Formula & Symmetry & Theory & Mixing energy relative to SrGa2Te4 and BaGa2Te4 in the Cccm structure [meV atom⁻¹] \\
\hline
orthorhombic barium strontium gallium telluride BaSrGa4Te8 & C222 & vdW-DF3-opt2 & 1.378 \\